Relaxed structures from a DFT study of these cases, among others:
- the reaction Sn(C2H5)3* + F* + C2H6(g) → Sn(C2H5)4* + HF(g) at a top Sn atom (originally bonded to 6 F) on SnF4(001)
- the reaction Sn(C2H5)4* → Sn vacancy + Sn(C2H5)4(g) at a top Sn atom (originally bonded to 6 F) on SnF4(001)
- the reaction Sn* + 4 F* → Sn vacancy + SnF4(g) at a top Sn atom (originally bonded to 6 F) on SnF4(001)
- the reaction Sn* + 4 F* + 4 C2H6(g) → Sn vacancy + Sn(C2H5)4(g) + 4 HF(g) at a top Sn atom (originally bonded to 6 F) on SnF4(001)
- the etch reaction SnF4(s) + 4 C2H6(g) → Sn(C2H5)4(g) + 4 HF(g) of bulk SnF4 (I4/mmm)
- the reaction Sn(C2H5)3* + F* + Zn(C2H5)2(g) → Sn(C2H5)4* + ZnF(C2H5)(g) at a top Sn atom (originally bonded to 6 F) on SnF4(001)
- the reaction Sn* + 4 F* + 4 Zn(C2H5)2(g) → Sn vacancy + Sn(C2H5)4(g) + 4 ZnF(C2H5)(g) at a top Sn atom (originally bonded to 6 F) on SnF4(001)
- a top Sn atom (originally bonded to 6 F) carrying 3 C2H5 (the surface has 3 F fewer) on SnF4(001)

They can include metastable forms and reference structures, such as a clean host or a free molecule. Learned potentials proposed many of the starting structures, and made any amorphous part.

A slab (8 C, 116 F, 20 H and 30 Sn atoms), relaxed in r2SCAN+rVV10 with the first 40 atoms held:
174
Lattice="12.8433 0 0 0.0001 12.8432 0 0 0 30" pbc="T T F"
F 6.421 -0.001 6
F 2.568 1.284 6
F 11.558 2.568 6
F 7.705 3.852 6
F 3.853 5.136 6
F 0 6.421 6
F 8.99 7.705 6
F 5.137 8.99 6
F 1.284 10.274 6
F 10.274 11.558 6
Sn 6.421 -0.001 7.871
F 4.495 0.642 7.851
F 10.916 0.641 7.852
Sn 2.568 1.284 7.872
F 0.641 1.926 7.852
F 7.064 1.926 7.851
Sn 11.558 2.568 7.872
F 3.21 3.21 7.852
F 9.632 3.211 7.852
Sn 7.705 3.852 7.872
F 5.779 4.495 7.852
F 12.201 4.494 7.852
Sn 3.852 5.137 7.872
F 1.926 5.779 7.852
F 8.348 5.779 7.852
Sn -0.001 6.421 7.871
F 4.495 7.063 7.851
F 10.916 7.063 7.852
Sn 8.99 7.705 7.872
F 0.642 8.347 7.852
F 7.063 8.348 7.852
Sn 5.137 8.989 7.872
F 3.21 9.632 7.852
F 9.633 9.632 7.852
Sn 1.284 10.274 7.872
F 5.779 10.916 7.852
F 12.201 10.916 7.852
Sn 10.274 11.558 7.872
F 1.927 12.2 7.852
F 8.348 12.2 7.852
F 1.241 3.893 9.712
F 3.836 11.617 9.743
F 0.011 0.01 9.819
F 6.431 0.014 9.762
F 2.581 1.299 9.767
F 5.221 2.527 9.827
F 11.548 2.576 9.763
F 7.711 3.846 9.767
F 3.846 5.1 9.76
F 6.437 6.365 9.81
F 12.837 6.422 9.765
F 2.524 7.66 9.787
F 9.002 7.702 9.761
F 5.139 8.967 9.763
F 1.263 10.263 9.759
F 7.802 10.313 9.775
F 10.274 11.59 9.765
F 10.314 5.13 9.866
F 11.495 9.02 9.851
F 8.889 1.28 9.954
F 5.79 10.936 11.456
F 3.21 3.227 11.55
Sn 1.284 3.854 11.607
F 4.444 6.93 11.571
F 7.161 8.339 11.614
F 3.151 9.655 11.59
Sn 3.857 11.537 11.642
Sn 0.006 -0.001 11.713
F 10.925 0.67 11.712
F 0.606 1.966 11.67
Sn 5.13 2.564 11.726
F 8.349 5.791 11.736
Sn 6.414 6.43 11.703
F 10.898 7.094 11.739
Sn 2.561 7.704 11.681
F 0.628 8.34 11.703
Sn 11.549 9.013 11.741
Sn 7.687 10.284 11.667
F 12.215 10.925 11.721
F 1.94 12.145 11.655
F 4.618 0.577 11.846
Sn 9.001 1.297 11.841
F 9.656 3.229 11.774
F 5.783 4.474 11.846
F 12.255 4.539 11.815
Sn 10.275 5.158 11.757
F 1.915 5.755 11.804
F 9.611 9.736 11.834
F 8.259 12.212 11.918
F 7.018 1.894 12.031
F 5.071 8.793 13.093
F 2.529 1.028 13.321
F 0.017 0.092 13.597
F 1.695 3.598 13.585
F 10.324 5.21 13.647
F 6.436 6.549 13.593
F 2.601 7.811 13.57
F 8.967 7.921 13.649
F 11.594 9.007 13.628
F 7.157 10.314 13.573
F 1.442 10.423 13.611
F 4.331 11.268 13.563
F 9.124 1.378 13.721
F 4.564 2.643 13.695
F 11.797 2.763 13.748
F 7.735 3.99 13.73
F 0.074 6.477 13.724
F 10.374 11.647 13.676
F 3.921 5.438 13.762
Sn 2.761 2.181 14.808
Sn 5.307 9.594 14.787
F 8.397 5.96 15.504
F 4.68 7.696 15.528
Sn 8.954 7.9 15.545
F 0.678 8.621 15.514
F 7.014 8.603 15.476
F 3.381 9.845 15.481
Sn 1.41 10.588 15.512
F 11.129 0.832 15.642
Sn 11.71 2.766 15.637
Sn 7.762 4.001 15.634
Sn 4.031 5.781 15.624
Sn 0.038 6.718 15.601
F 10.897 7.211 15.615
F 9.711 9.764 15.607
F 12.268 11.055 15.552
Sn 10.327 11.751 15.583
F 1.977 12.434 15.556
F 0.918 2.208 15.662
F 9.771 3.39 15.682
F 12.407 4.693 15.676
F 5.847 4.877 15.683
F 2.04 6.252 15.691
F 8.501 12.307 15.658
F 6.971 2.269 15.799
F 3.174 3.884 15.813
F 5.796 10.919 16.028
F 3.846 1.36 16.127
H 6.737 0.346 17.039
H 4.002 12.034 17.248
F 8.831 7.885 17.421
F 1.449 10.352 17.39
F 11.773 2.731 17.516
F 7.889 4.278 17.511
F 4.076 5.896 17.505
F -0.001 6.728 17.478
F 10.517 11.713 17.475
H 5.451 2.883 17.665
H 9.123 0.952 17.787
C 7.213 0.159 17.999
H 7.968 2.145 18.341
C 3.924 11.952 18.329
H 7.273 11.958 18.299
H 3.656 9.819 18.413
C 8.255 1.098 18.451
H 3.906 2.96 18.491
C 4.974 2.779 18.64
H 5.34 10.314 18.582
H 2.892 12.206 18.593
C 4.314 10.575 18.848
Sn 5.127 0.691 19.146
H 5.416 4.747 19.391
H 8.616 0.898 19.458
C 5.572 3.707 19.688
H 6.648 3.563 19.792
H 4.216 10.497 19.932
H 5.112 3.57 20.669
C 5.58 0.343 21.239
H 7.724 12.825 21.308
H 5.312 12.148 21.442
H 7.287 1.678 21.513
C 6.984 0.655 21.743
H 4.84 0.968 21.753
H 7.039 0.534 22.828

A slab (8 C, 116 F, 20 H and 30 Sn atoms), relaxed in r2SCAN+rVV10 with the first 40 atoms held:
174
Lattice="12.8433 0 0 0.0001 12.8432 0 0 0 30" pbc="T T F"
F 6.421 -0.001 6
F 2.568 1.284 6
F 11.558 2.568 6
F 7.705 3.852 6
F 3.853 5.136 6
F 0 6.421 6
F 8.99 7.705 6
F 5.137 8.99 6
F 1.284 10.274 6
F 10.274 11.558 6
Sn 6.421 -0.001 7.871
F 4.495 0.642 7.851
F 10.916 0.641 7.852
Sn 2.568 1.284 7.872
F 0.641 1.926 7.852
F 7.064 1.926 7.851
Sn 11.558 2.568 7.872
F 3.21 3.21 7.852
F 9.632 3.211 7.852
Sn 7.705 3.852 7.872
F 5.779 4.495 7.852
F 12.201 4.494 7.852
Sn 3.852 5.137 7.872
F 1.926 5.779 7.852
F 8.348 5.779 7.852
Sn -0.001 6.421 7.871
F 4.495 7.063 7.851
F 10.916 7.063 7.852
Sn 8.99 7.705 7.872
F 0.642 8.347 7.852
F 7.063 8.348 7.852
Sn 5.137 8.989 7.872
F 3.21 9.632 7.852
F 9.633 9.632 7.852
Sn 1.284 10.274 7.872
F 5.779 10.916 7.852
F 12.201 10.916 7.852
Sn 10.274 11.558 7.872
F 1.927 12.2 7.852
F 8.348 12.2 7.852
F 3.857 11.571 9.715
F 6.424 0.002 9.76
F 2.587 1.3 9.765
F 11.528 2.571 9.76
F 7.721 3.84 9.765
F 1.274 3.881 9.772
F 3.863 5.121 9.759
F 6.436 6.332 9.823
F 12.834 6.43 9.762
F 2.553 7.678 9.762
F 8.989 7.703 9.761
F 5.154 8.981 9.764
F 1.266 10.267 9.758
F 10.269 11.577 9.764
F 12.823 12.838 9.785
F 5.232 2.579 9.874
F 10.273 5.137 9.862
F 11.493 9.015 9.857
F 7.776 10.318 9.857
F 8.882 1.246 9.973
F 0.573 1.96 11.596
F 3.248 3.294 11.618
F 4.471 6.969 11.603
F 7.123 8.315 11.624
F 3.169 9.643 11.568
F 5.791 10.971 11.604
Sn 3.838 11.543 11.606
F 1.928 12.178 11.599
Sn 12.836 0.005 11.677
F 4.564 0.605 11.664
F 10.911 0.636 11.727
Sn 1.283 3.851 11.664
F 12.229 4.524 11.742
F 1.92 5.775 11.716
Sn 6.417 6.398 11.711
F 10.9 7.081 11.737
Sn 2.564 7.698 11.653
F 0.643 8.351 11.68
Sn 11.553 9.001 11.746
Sn 7.683 10.255 11.747
F 12.221 10.919 11.714
Sn 5.118 2.55 11.763
F 9.649 3.208 11.763
Sn 10.277 5.139 11.753
F 8.347 5.778 11.77
Sn 8.986 1.279 11.857
F 5.827 4.44 11.88
F 9.614 9.688 11.857
F 7.007 1.867 11.997
F 8.271 12.185 11.967
F 2.5 1.265 13.188
F 5.032 8.938 13.174
F 2.63 7.751 13.543
F 4.015 11.57 13.509
F 0.103 0.065 13.56
F 1.46 3.762 13.559
F 10.369 5.17 13.637
F 6.392 6.593 13.598
F 11.65 8.979 13.63
F 1.478 10.375 13.556
F 9.118 1.341 13.729
F 4.769 2.398 13.679
F 11.776 2.633 13.726
F 7.811 3.928 13.749
F 3.98 5.262 13.699
F 0.116 6.48 13.675
F 9.01 7.802 13.695
F 7.301 10.137 13.65
F 10.443 11.579 13.71
Sn 2.847 1.554 15.016
Sn 5.384 9.207 15.002
F 3.437 9.713 15.43
Sn 1.495 10.483 15.445
F 2.132 12.455 15.384
F 8.475 5.828 15.528
F 12.404 11.016 15.486
F 0.991 2.011 15.627
Sn 11.784 2.651 15.616
F 3.224 3.455 15.635
F 12.454 4.593 15.609
F 5.913 4.686 15.625
Sn 4.04 5.382 15.585
F 2.1 5.99 15.579
Sn 0.148 6.587 15.561
F 11.027 7.11 15.609
F 4.651 7.394 15.595
Sn 9.087 7.743 15.589
F 7.079 8.321 15.633
F 0.818 8.522 15.553
F 9.764 9.643 15.596
Sn 10.387 11.641 15.62
F 11.207 0.718 15.666
F 9.867 3.299 15.699
Sn 7.85 3.834 15.658
F 8.582 12.222 15.712
F 7.109 2.089 15.77
F 5.849 10.704 16.025
F 4.236 1.02 16.152
F 1.626 10.522 17.315
F 0.166 6.605 17.435
F 11.949 2.655 17.484
F 7.94 4.169 17.518
F 4.005 5.455 17.459
F 9.024 7.747 17.464
F 10.727 11.475 17.473
H 4.2 11.88 17.534
H 7.47 12.214 17.748
H 5.616 2.529 17.806
H 8.266 1.732 18.135
H 9.587 0.6 18.445
H 3.941 9.579 18.522
H 5.643 10.066 18.581
C 4.238 11.73 18.613
H 4.093 2.494 18.681
C 8.594 0.921 18.787
C 5.177 2.406 18.799
C 7.633 12.597 18.757
C 4.643 10.301 18.954
H 3.245 11.963 19.006
Sn 5.612 0.371 19.391
H 7.929 11.779 19.417
H 5.455 4.459 19.455
H 8.73 1.329 19.791
C 5.711 3.448 19.778
H 6.799 3.402 19.856
H 4.652 10.123 20.032
H 5.298 3.309 20.781
C 5.699 0.27 21.58
H 7.852 0.111 21.833
H 5.476 12.075 21.834
H 4.865 0.887 21.927
H 7.242 1.76 21.946
C 7.018 0.72 22.186
H 7.001 0.637 23.278

A slab (8 C, 116 F, 20 H and 30 Sn atoms), relaxed in r2SCAN+rVV10 with the first 40 atoms held:
174
Lattice="12.8433 0 0 0.0001 12.8432 0 0 0 30" pbc="T T F"
F 6.421 -0.001 6
F 2.568 1.284 6
F 11.558 2.568 6
F 7.705 3.852 6
F 3.853 5.136 6
F 0 6.421 6
F 8.99 7.705 6
F 5.137 8.99 6
F 1.284 10.274 6
F 10.274 11.558 6
Sn 6.421 -0.001 7.871
F 4.495 0.642 7.851
F 10.916 0.641 7.852
Sn 2.568 1.284 7.872
F 0.641 1.926 7.852
F 7.064 1.926 7.851
Sn 11.558 2.568 7.872
F 3.21 3.21 7.852
F 9.632 3.211 7.852
Sn 7.705 3.852 7.872
F 5.779 4.495 7.852
F 12.201 4.494 7.852
Sn 3.852 5.137 7.872
F 1.926 5.779 7.852
F 8.348 5.779 7.852
Sn -0.001 6.421 7.871
F 4.495 7.063 7.851
F 10.916 7.063 7.852
Sn 8.99 7.705 7.872
F 0.642 8.347 7.852
F 7.063 8.348 7.852
Sn 5.137 8.989 7.872
F 3.21 9.632 7.852
F 9.633 9.632 7.852
Sn 1.284 10.274 7.872
F 5.779 10.916 7.852
F 12.201 10.916 7.852
Sn 10.274 11.558 7.872
F 1.927 12.2 7.852
F 8.348 12.2 7.852
F 1.243 3.893 9.713
F 3.837 11.619 9.741
F 0.012 0.01 9.818
F 6.431 0.014 9.762
F 2.582 1.3 9.768
F 5.224 2.526 9.829
F 11.548 2.576 9.763
F 7.711 3.846 9.767
F 3.846 5.099 9.76
F 6.438 6.365 9.81
F 12.837 6.422 9.765
F 2.525 7.661 9.787
F 9.002 7.702 9.761
F 5.139 8.966 9.763
F 1.263 10.263 9.759
F 7.802 10.313 9.774
F 10.273 11.591 9.765
F 10.314 5.13 9.866
F 11.495 9.021 9.851
F 8.888 1.282 9.954
F 5.79 10.936 11.454
F 3.213 3.228 11.551
Sn 1.285 3.855 11.607
F 4.445 6.93 11.57
F 7.162 8.34 11.614
F 3.151 9.656 11.589
Sn 3.858 11.539 11.641
Sn 0.006 0 11.712
F 10.926 0.671 11.711
F 0.607 1.967 11.669
Sn 5.131 2.565 11.728
F 8.349 5.791 11.736
Sn 6.414 6.431 11.703
F 10.898 7.095 11.74
Sn 2.562 7.705 11.68
F 0.628 8.342 11.702
Sn 11.55 9.013 11.741
Sn 7.688 10.285 11.666
F 12.215 10.926 11.72
F 1.942 12.147 11.653
F 4.62 0.578 11.846
Sn 9.002 1.298 11.841
F 9.656 3.23 11.774
F 5.784 4.474 11.847
F 12.256 4.54 11.815
Sn 10.276 5.159 11.757
F 1.916 5.756 11.805
F 9.612 9.739 11.835
F 8.259 12.214 11.918
F 7.018 1.895 12.036
F 5.07 8.792 13.092
F 2.533 1.029 13.319
F 0.019 0.095 13.597
F 1.697 3.597 13.585
F 10.325 5.211 13.647
F 6.437 6.55 13.593
F 2.601 7.814 13.57
F 8.97 7.923 13.649
F 11.595 9.01 13.628
F 7.155 10.316 13.572
F 1.442 10.428 13.61
F 4.333 11.269 13.562
F 9.126 1.38 13.721
F 4.566 2.643 13.697
F 11.797 2.765 13.749
F 7.735 3.99 13.731
F 0.073 6.483 13.725
F 10.377 11.652 13.675
F 3.923 5.441 13.761
Sn 2.761 2.179 14.81
Sn 5.308 9.595 14.784
F 8.4 5.963 15.502
F 4.679 7.699 15.528
Sn 8.955 7.905 15.544
F 0.681 8.627 15.516
F 7.015 8.603 15.473
F 3.382 9.85 15.481
Sn 1.412 10.595 15.511
F 11.13 0.836 15.646
Sn 11.71 2.771 15.638
Sn 7.763 4.007 15.636
Sn 4.031 5.783 15.623
Sn 0.039 6.724 15.601
F 10.898 7.217 15.617
F 9.71 9.769 15.604
F 12.271 11.061 15.553
Sn 10.329 11.755 15.583
F 1.982 12.441 15.552
F 0.919 2.21 15.664
F 9.77 3.391 15.684
F 12.407 4.699 15.676
F 5.849 4.883 15.683
F 2.04 6.254 15.688
F 8.503 12.313 15.654
F 6.966 2.277 15.804
F 3.175 3.886 15.811
F 5.799 10.92 16.027
F 3.85 1.365 16.131
H 6.741 0.358 17.026
H 4.015 12.039 17.239
F 8.831 7.891 17.42
F 1.452 10.365 17.389
F 11.773 2.738 17.517
F 7.89 4.286 17.512
F 4.074 5.897 17.505
F 0.002 6.733 17.478
F 10.515 11.714 17.474
H 9.124 0.983 17.748
H 5.452 2.898 17.662
C 7.225 0.168 17.982
H 7.97 2.156 18.339
C 3.931 11.963 18.321
H 7.291 11.967 18.279
C 8.267 1.11 18.43
H 3.655 9.832 18.409
H 3.908 2.965 18.492
C 4.978 2.789 18.638
H 5.341 10.321 18.589
H 2.9 12.223 18.578
C 4.313 10.586 18.846
Sn 5.14 0.7 19.134
H 8.646 0.899 19.428
H 5.41 4.757 19.393
C 5.573 3.718 19.687
H 6.65 3.581 19.787
H 4.208 10.512 19.93
H 5.117 3.575 20.669
C 5.609 0.341 21.222
H 7.757 0.011 21.288
H 5.359 12.14 21.418
H 7.298 1.701 21.494
C 7.009 0.674 21.724
H 4.86 0.95 21.743
H 7.067 0.553 22.809

A slab (8 C, 116 F, 20 H and 30 Sn atoms), relaxed in r2SCAN+rVV10 with the first 40 atoms held:
174
Lattice="12.8433 0 0 0.0001 12.8432 0 0 0 30" pbc="T T F"
F 6.421 -0.001 6
F 2.568 1.284 6
F 11.558 2.568 6
F 7.705 3.852 6
F 3.853 5.136 6
F 0 6.421 6
F 8.99 7.705 6
F 5.137 8.99 6
F 1.284 10.274 6
F 10.274 11.558 6
Sn 6.421 -0.001 7.871
F 4.495 0.642 7.851
F 10.916 0.641 7.852
Sn 2.568 1.284 7.872
F 0.641 1.926 7.852
F 7.064 1.926 7.851
Sn 11.558 2.568 7.872
F 3.21 3.21 7.852
F 9.632 3.211 7.852
Sn 7.705 3.852 7.872
F 5.779 4.495 7.852
F 12.201 4.494 7.852
Sn 3.852 5.137 7.872
F 1.926 5.779 7.852
F 8.348 5.779 7.852
Sn -0.001 6.421 7.871
F 4.495 7.063 7.851
F 10.916 7.063 7.852
Sn 8.99 7.705 7.872
F 0.642 8.347 7.852
F 7.063 8.348 7.852
Sn 5.137 8.989 7.872
F 3.21 9.632 7.852
F 9.633 9.632 7.852
Sn 1.284 10.274 7.872
F 5.779 10.916 7.852
F 12.201 10.916 7.852
Sn 10.274 11.558 7.872
F 1.927 12.2 7.852
F 8.348 12.2 7.852
F 8.986 1.267 9.706
F 0.027 0.005 9.791
F 2.575 1.263 9.764
F 11.583 2.573 9.758
F 7.682 3.863 9.764
F 3.851 5.139 9.761
F 10.292 5.165 9.755
F 0.012 6.411 9.762
F 6.396 6.511 9.823
F 8.976 7.724 9.758
F 5.119 9.003 9.765
F 11.568 8.963 9.77
F 1.319 10.273 9.76
F 10.257 11.539 9.765
F 6.417 12.841 9.759
F 5.058 2.524 9.855
F 1.357 3.819 9.867
F 2.572 7.708 9.87
F 7.606 10.261 9.874
F 3.964 11.602 10.001
F 9.672 3.199 11.544
F 10.916 0.666 11.592
Sn 9.005 1.3 11.598
F 7.047 1.873 11.586
F 5.699 4.529 11.627
Sn 10.277 5.143 11.646
F 8.371 5.883 11.585
F 9.588 9.537 11.619
F 12.285 10.874 11.594
F 0.643 1.913 11.737
Sn 5.162 2.587 11.745
F 12.2 4.488 11.674
F 1.949 5.757 11.743
Sn 6.425 6.445 11.712
F 10.923 7.065 11.707
F 0.611 8.312 11.744
Sn 11.557 8.99 11.661
F 8.276 12.238 11.66
Sn 0.004 12.832 11.682
Sn 1.289 3.839 11.756
F 4.493 7.064 11.784
Sn 2.563 7.704 11.76
F 3.185 9.64 11.782
Sn 7.724 10.293 11.763
F 1.939 12.223 11.754
F 3.23 3.135 11.878
F 7 8.406 11.892
Sn 3.857 11.564 11.885
F 4.581 0.665 11.996
F 5.838 10.981 12.016
F 7.816 3.924 13.127
F 10.353 11.57 13.167
F 8.793 1.281 13.498
F 11.336 2.471 13.525
F 10.21 5.09 13.533
F 1.19 3.853 13.639
F 6.429 6.224 13.598
F 2.463 7.661 13.643
F 11.378 9.073 13.557
F 12.748 12.777 13.564
F 5.597 2.71 13.661
F 3.81 4.982 13.725
F 12.707 6.345 13.674
F 8.838 7.555 13.683
F 1.076 10.208 13.737
F 8.086 10.46 13.688
F 2.479 1.259 13.815
F 5.003 8.943 13.76
F 3.742 11.524 13.761
Sn 7.395 3.627 14.938
Sn 9.961 11.251 14.991
F 10.657 0.385 15.344
F 0.377 1.824 15.441
Sn 11.278 2.35 15.415
F 9.361 3.145 15.373
F 4.354 7.006 15.499
F 11.996 4.298 15.554
Sn 3.721 5.101 15.617
F 8.132 5.434 15.562
F 1.786 5.733 15.606
Sn 12.658 6.237 15.56
F 10.705 6.808 15.587
Sn 8.766 7.432 15.572
F 0.352 8.232 15.602
F 6.907 8.178 15.593
F 9.614 9.328 15.623
Sn 1.021 10.176 15.627
F 11.84 10.825 15.614
Sn 2.369 1.21 15.72
F 3.023 3.204 15.707
F 5.714 4.492 15.66
Sn 4.966 9.004 15.671
F 2.942 9.524 15.724
F 1.598 12.117 15.708
F 5.672 10.762 15.825
F 4.157 0.635 16.044
F 7.007 2.159 16.045
F 8.63 11.746 16.23
H 6.656 0.034 17.137
F 11.121 2.288 17.286
F 12.657 6.219 17.435
F 8.766 7.342 17.447
F 1.861 1.406 17.536
F 3.775 5.178 17.493
F 4.896 8.628 17.524
F 0.845 10.144 17.496
H 3.852 11.318 17.667
H 5.168 2.533 17.785
H 9.004 0.627 18.133
C 6.994 12.707 18.162
H 7.17 11.648 18.359
H 7.796 1.842 18.489
H 2.617 12.189 18.568
C 8.059 0.796 18.66
H 3.656 2.526 18.679
C 3.566 11.657 18.666
C 4.732 2.374 18.775
Sn 5.051 0.278 19.212
H 2.664 9.81 19.345
H 5.18 4.352 19.528
C 3.458 10.496 19.648
H 8.265 0.658 19.724
H 4.381 9.917 19.692
C 5.339 3.308 19.814
H 6.415 3.16 19.929
H 3.226 10.84 20.658
H 4.887 3.167 20.798
H 7.449 11.58 20.944
C 5.716 0.011 21.285
H 5.976 10.693 21.314
H 6.272 0.916 21.54
C 6.536 11.6 21.543
H 4.796 0.014 21.878
H 6.842 11.538 22.592

A slab (8 C, 116 F, 20 H and 30 Sn atoms), relaxed in r2SCAN+rVV10 with the first 40 atoms held:
174
Lattice="12.8433 0 0 0.0001 12.8432 0 0 0 30" pbc="T T F"
F 6.421 -0.001 6
F 2.568 1.284 6
F 11.558 2.568 6
F 7.705 3.852 6
F 3.853 5.136 6
F 0 6.421 6
F 8.99 7.705 6
F 5.137 8.99 6
F 1.284 10.274 6
F 10.274 11.558 6
Sn 6.421 -0.001 7.871
F 4.495 0.642 7.851
F 10.916 0.641 7.852
Sn 2.568 1.284 7.872
F 0.641 1.926 7.852
F 7.064 1.926 7.851
Sn 11.558 2.568 7.872
F 3.21 3.21 7.852
F 9.632 3.211 7.852
Sn 7.705 3.852 7.872
F 5.779 4.495 7.852
F 12.201 4.494 7.852
Sn 3.852 5.137 7.872
F 1.926 5.779 7.852
F 8.348 5.779 7.852
Sn -0.001 6.421 7.871
F 4.495 7.063 7.851
F 10.916 7.063 7.852
Sn 8.99 7.705 7.872
F 0.642 8.347 7.852
F 7.063 8.348 7.852
Sn 5.137 8.989 7.872
F 3.21 9.632 7.852
F 9.633 9.632 7.852
Sn 1.284 10.274 7.872
F 5.779 10.916 7.852
F 12.201 10.916 7.852
Sn 10.274 11.558 7.872
F 1.927 12.2 7.852
F 8.348 12.2 7.852
F 9.005 1.222 9.735
F 11.604 8.946 9.708
F 2.569 1.25 9.765
F 5.036 2.531 9.772
F 11.583 2.576 9.759
F 7.7 3.878 9.764
F 3.836 5.142 9.761
F 10.32 5.182 9.781
F 0.007 6.42 9.766
F 6.398 6.476 9.807
F 8.995 7.745 9.76
F 5.13 8.996 9.767
F 1.297 10.268 9.763
F 7.62 10.314 9.822
F 10.264 11.541 9.768
F 6.41 12.827 9.762
F 12.838 12.832 9.823
F 1.346 3.816 9.86
F 2.528 7.718 9.874
F 3.952 11.558 9.982
F 7.047 1.905 11.448
F 9.631 9.607 11.542
Sn 8.983 1.304 11.635
F 9.688 3.187 11.574
F 5.662 4.507 11.611
F 8.399 5.924 11.559
Sn 11.557 8.984 11.602
F 10.902 0.698 11.65
F 0.645 1.906 11.747
Sn 5.151 2.558 11.664
F 12.21 4.493 11.701
Sn 10.278 5.137 11.675
F 1.947 5.744 11.745
Sn 6.428 6.411 11.7
F 4.493 7.057 11.748
Sn 7.713 10.276 11.72
F 12.253 10.866 11.664
F 1.925 12.19 11.743
Sn 12.834 12.837 11.717
F 3.222 3.081 11.841
Sn 1.29 3.827 11.75
F 10.929 7.083 11.799
Sn 2.565 7.683 11.765
F 0.585 8.301 11.826
F 7.05 8.37 11.844
F 3.18 9.616 11.8
F 8.222 12.264 11.84
F 4.589 0.631 11.93
Sn 3.844 11.544 11.87
F 5.829 10.947 12.038
F 7.761 4.058 13.056
F 10.322 11.78 13.28
F 8.505 1.583 13.551
F 11.377 2.42 13.604
F 5.694 2.533 13.575
F 1.244 3.82 13.637
F 10.23 5.025 13.563
F 6.399 6.287 13.589
F 11.155 9.236 13.578
F 12.826 12.747 13.601
F 3.857 4.872 13.656
F 12.75 6.327 13.721
F 2.507 7.622 13.654
F 8.273 10.192 13.682
F 2.565 1.172 13.797
F 8.915 7.402 13.756
F 5.104 8.883 13.76
F 1.062 10.101 13.765
F 3.747 11.484 13.753
Sn 7.519 3.277 14.758
Sn 10.083 10.661 14.794
F 10.799 0.388 15.507
F 0.524 1.771 15.515
Sn 11.381 2.236 15.504
F 9.438 3.028 15.455
F 5.799 4.23 15.497
Sn 3.865 4.946 15.55
F 8.124 5.164 15.499
F 4.445 6.873 15.458
F 12.144 4.196 15.553
F 1.923 5.622 15.604
Sn 12.778 6.106 15.6
Sn 8.798 7.074 15.621
F 0.401 8.136 15.647
Sn 2.46 1.09 15.7
F 3.124 3.071 15.696
F 10.782 6.566 15.69
F 6.995 8.002 15.669
Sn 5.068 8.839 15.666
F 3.042 9.423 15.709
Sn 1.115 10.059 15.655
F 11.919 10.644 15.655
F 1.676 12.006 15.72
F 9.687 8.951 15.797
F 5.772 10.598 15.892
F 4.251 0.49 16.031
F 7.054 1.945 16.006
F 8.954 11.455 16.084
H 6.609 12.679 16.945
F 11.288 2.404 17.385
F 3.969 5.03 17.428
F 0 6.116 17.477
F 8.739 6.929 17.495
F 4.925 8.483 17.523
F 1.01 10.052 17.533
F 2.084 1.241 17.563
H 5.306 2.373 17.566
H 4.049 11.167 17.614
H 9.056 0.278 17.735
C 7.084 12.455 17.897
H 7.061 11.406 18.186
H 7.968 1.533 18.267
C 8.183 0.47 18.38
H 2.755 12 18.469
C 4.946 2.317 18.593
H 3.878 2.541 18.572
C 3.718 11.501 18.598
Sn 5.072 0.239 19.137
H 5.577 4.279 19.205
H 2.881 9.656 19.311
H 8.487 0.25 19.404
H 6.778 3.038 19.545
C 5.706 3.244 19.53
C 3.651 10.37 19.612
H 4.589 9.82 19.67
H 5.344 3.177 20.558
H 3.395 10.729 20.612
H 7.487 11.349 20.688
C 5.969 0.02 21.104
H 6.644 0.87 21.225
H 5.991 10.695 21.336
C 6.674 11.542 21.39
H 5.141 0.178 21.803
H 7.114 11.545 22.391

A molecule (8 C, 20 H and 1 Sn atoms), relaxed in r2SCAN+rVV10:
29
pbc="F F F"
Sn 0.103 0.058 0.359
C 0.419 -0.461 -1.724
C 1.09 0.671 -2.499
H 1.026 -1.369 -1.759
H -0.548 -0.715 -2.165
H 2.067 0.922 -2.079
H 0.491 1.585 -2.477
H 1.247 0.414 -3.55
C -0.656 -1.658 1.449
C -2.111 -1.978 1.115
H -0.01 -2.51 1.221
H -0.539 -1.454 2.516
H -2.245 -2.187 0.051
H -2.474 -2.852 1.664
H -2.772 -1.145 1.364
C -1.351 1.671 0.424
C -2.426 1.542 -0.654
H -0.809 2.614 0.319
H -1.799 1.68 1.42
H -1.991 1.541 -1.656
H -3.143 2.367 -0.614
H -2.992 0.614 -0.552
C 2.021 0.663 1.171
C 3.089 -0.411 0.975
H 2.313 1.597 0.684
H 1.888 0.892 2.231
H 3.235 -0.643 -0.083
H 4.059 -0.101 1.375
H 2.817 -1.344 1.474
